First-principles data

cubic SrCa3Mg (space group Pm-3m, No. 221) by r²SCAN+rVV10 → density of states within about 0.4 eV of the Fermi energy 0.997 states/eV per atom
tetragonal Mg2Sc2Au3Zn (space group P-4m2, No. 115) by WC → density of states within about 0.4 eV of the Fermi energy 0.507 states/eV per atom